DFT results

RPBE//rev-vdW-DF2 predicts that Ta(CH3)2Cl2 on Si-terminated TaSi2(10-12) (remark: the same calculation in rev-vdW-DF2 missed its lab check; the surface itself rearranges; some starts fell apart, so it may be short-lived) has a formation energy (against Ta(s), CH4(g), HCl(g) and H2(g)) of 0.28 eV.
LAK + Landauer transport gives the Σ3 (11-1)/(-1-15)[1-10] asymmetric tilt grain boundary in rock-salt TiC (remark: the same calculation in r2SCAN missed its lab check on pure metals' clean boundaries) a specific resistance of 33.2 fΩ m², a mean electron reflection probability (incident from the (11-1) grain) of 91.8 %, a mean electron reflection probability (incident from the (-1-15) grain) of 91.3 % and a Landauer conductance per area of 0.02757 ×10¹⁵ S/m².
RPBE//rev-vdW-DF2 predicts that the reaction C2* → 2 C* on Co/Si-terminated CoSi(100) precovered with 15.4 Si per nm² (1.17 nm² cell) (remark: the surface itself rearranges; the layer rearranges into a higher form than its reference, and a lower one may exist) has an activation barrier from the adsorbed reactant of 1.06 eV, a reverse activation barrier from the separately adsorbed products of 1.69 eV and an energy of the transition state less that on the clean surface, both relative to the gas of -1.54 eV.
a collision-limit estimate on CCSD(T)//PBE0-D3(BJ) with Lindemann falloff gives the gas-phase reaction CH3C(CH2)NCH2 → CH2CNCH2 + CH3 (remark: not checked against measurements) a log10 of an upper bound on the rate constant in s⁻¹ (300 °C, in 100 Pa of N2) of -14.9.